wurtzite Zn0.67Mg0.33O in which Li replaces 4.17% of the cations and 2.08% of the O sites are left vacant for charge compensation, stress-free, one quasi-random Zn30Mg16Li2O47 cell, single domain
functional: HSE06
remark: the same calculation in r2SCAN+rVV10 missed its lab check
piezoelectric constant d33: 14.0 pm/V
piezoelectric constant d31: -6.2 pm/V
piezoelectric constant d15: -8.9 pm/V
piezoelectric constant d33,f of a clamped film (along c): 7.56 pm/V

wurtzite GaN in which Be replaces 12.5% of the cations and 4.17% of the N sites are left vacant for charge compensation, stress-free, one quasi-random Ga42Be6N46 cell, single domain
functional: GGA-PBEsol
remark: the same calculation in r2SCAN+rVV10 missed its lab check
piezoelectric constant d33: 2.8 pm/V
piezoelectric constant d31: -1.5 pm/V
piezoelectric constant d15: -3.3 pm/V
piezoelectric constant d33,f of a clamped film (along c): 2.03 pm/V

Te-substituted Pca2₁ ZrO2, 3.12% of cation sites, stress-free, one quasi-random Zr31TeO64 cell, single domain, axis 1 the long one and 3 along the polarization as counted from fluorite
functional: GGA-PBEsol
remark: not checked against measurements
piezoelectric constant d33: -2.1 pm/V
piezoelectric constant d31: -2.6 pm/V
piezoelectric constant d32: -2.8 pm/V
piezoelectric constant d15: -3.2 pm/V
piezoelectric constant d24: 9.1 pm/V
piezoelectric constant d33,f of a clamped film (along c): -3.87 pm/V

wurtzite GaN with Mg on 16.7% of the cation sites and Ta on 8.33% of the cation sites, stress-free, one quasi-random Ga36Mg8Ta4N48 cell, single domain
functional: r²SCAN
remark: the same calculation in r2SCAN+rVV10 missed its lab check
piezoelectric constant d33: 4.4 pm/V
piezoelectric constant d31: -1.9 pm/V
piezoelectric constant d15: -2.9 pm/V
piezoelectric constant d33,f of a clamped film (along c): 3.19 pm/V